DFT results

When Cr2MoB12 (Immm) is calculated with rSCAN (remark: doubtful: it includes the strain energy of another functional's geometry), the energy of mixing from CrB4 and MoB4 in the Immm structure is 21.83 meV/atom.